1. Co (Fm-3m), (111) surface, 18.0 Å film: PET-OMat-S (machine-learned potential) surface formation energy 2.06 J/m2; vs experiment: Co (Fm-3m): mean surface energy 2.282 J/m² (high temperature, near melting point)
2. trigonal CaInAl₂As(112̄0) surface (P3m1), 8.8-Å-thick slab: PET-OMat-S (machine-learned potential) surface formation energy 0.39 J/m2
3. sinoite (Si₂N₂O), (010) slab, 8.3-Å-thick slab: DFT (LDA) (remark: doubtful: it includes the strain energy of another functional's geometry) surface formation energy 2.44 J/m2
4. Lu2Si2O7 (C2/m), (110) surface, 15.9 Å film: MACE-MPA-0+D3(BJ) (machine-learned potential) surface formation energy 1.31 J/m2
5. cristobalite-type AlPO₄(100) surface (I4̄), 5.1-Å-thick slab: DFT-PBE surface formation energy 0.51 J/m2
6. Pd (Fm-3m), (110) surface, 7.0 Å film: DFT-PBE surface formation energy 1.57 J/m2; vs experiment: Pd (fcc, Fm-3m): mean surface energy 2.1 J/m²
7. trigonal SrBi₂O₆(112̄0) surface (P3̄1m), 5.6-Å-thick slab: DFT (LDA) (remark: doubtful: it includes the strain energy of another functional's geometry) surface formation energy 1.08 J/m2
8. Ni (Fm-3m), (001) surface, 8.7 Å film: CHGNet 0.3.0 (machine-learned potential) surface formation energy 1.96 J/m2; vs experiment: Ni (Fm-3m): mean surface energy 1.73 J/m²
9. tetragonal Ir₂Cu(101) surface (I4/mcm), 8.8-Å-thick slab: DFT-PBEsol surface formation energy 1.68 J/m2
10. cubic ordered Ba₀.₅Ca₀.₅(110) surface (Pm3̄m), 13.1-Å-thick slab: PET-OMat-S (machine-learned potential) surface formation energy 0.24 J/m2
11. trigonal TlGaPAs(112̄0) surface (P3m1), 8.2-Å-thick slab: PET-OMAD-S (machine-learned potential) surface formation energy 0.37 J/m2
12. orthorhombic TiNbB₂(100) surface (Pmn2₁), 4.6-Å-thick slab: DFT-PBE surface formation energy 3.26 J/m2
13. LaCoSi (P4/nmm), (100) surface, 4.0 Å film: MACE-MPA-0 (machine-learned potential) surface formation energy 1.19 J/m2
14. α-CsCl(110) surface (Pm3̄m), 8.4-Å-thick slab: DFT-r2SCAN surface formation energy 0.19 J/m2
15. Ag (Fm-3m), (111) surface, 9.6 Å film: MACE-MPA-0 (machine-learned potential) surface formation energy 0.70 J/m2; vs experiment: Ag (Fm-3m): mean surface energy 1.14 J/m² (crystal-vapor)
16. trigonal In₅GaN₆(101̄0) surface (P31m), 5.2-Å-thick slab: DFT-PBEsol surface formation energy 1.55 J/m2
17. CrNbC2 (P-6m2), (11-20) surface, 4.4 Å film: DFT-PBE (remark: doubtful) surface formation energy 2.69 J/m2
18. rhombohedral AgCuBr₂(112̄0) surface (R3m), 8.4-Å-thick slab: PBE+U (remark: doubtful: it includes the strain energy of another functional's geometry) surface formation energy 0.05 J/m2
19. cubic HfOS(001) surface (P2₁3), 5.6-Å-thick slab: DFT (LDA) (remark: doubtful: it includes the strain energy of another functional's geometry) surface formation energy 1.66 J/m2
20. orthorhombic ordered PdGe₀.₅Si₀.₅(100) surface (Pmn2₁), 3.5-Å-thick slab: DFT-PBE surface formation energy 1.02 J/m2
21. hexagonal MoP(112̄0) surface, 9.6-Å-thick slab: WC (remark: doubtful: it includes the strain energy of another functional's geometry) surface formation energy 2.70 J/m2
22. orthorhombic Si₂CGe(100) surface (Pmn2₁), 10.1-Å-thick slab: DFT-r2SCAN (remark: doubtful: it includes the strain energy of another functional's geometry) surface formation energy 1.06 J/m2
23. WZ GaAs(101̄0) surface, 13.8-Å-thick slab: DFT-PBE (remark: doubtful: it includes the strain energy of another functional's geometry) surface formation energy 0.47 J/m2; vs experiment: GaAs (F-43m): surface energy 0.76 J/m² (single crystal, (110) face, double cantilever beam)
24. rhombohedral CsCd₄P₃(112̄0) surface (R3̄m), 6.5-Å-thick slab: PBE+D3(BJ) (remark: doubtful: it includes the strain energy of another functional's geometry) surface formation energy 0.69 J/m2